| formula | case | method | remark | density of states within about 0.2 eV of the Fermi level [states/eV per atom] |
|---|---|---|---|---|
| Mg2Zn | (001) film, about 14 Å thick, with In for the outermost Mg | PBEsol | doubtful | 0.386 |